DFT results

| formula | symmetry | system | functional | remark | isotropic ²⁹Si hyperfine coupling a [MHz] | axial ²⁹Si hyperfine coupling b (A∥ = a + 2b) [MHz] |
|---|---|---|---|---|---|---|
| α-quartz SiO2 | P3221 | Ga on Si's site next to interstitial Li, charge +1, spin 1/2, about C1 symmetry, nucleus: Si with 4 O at 1.59 to 1.70 Å, 1.7 Å from the atom with the most spin | PBEsol on HSE06 geometries | HSE06, which gave the structure, may spread the hole too far; the isotropic part lacks core polarization | 23.5 | 0.24 |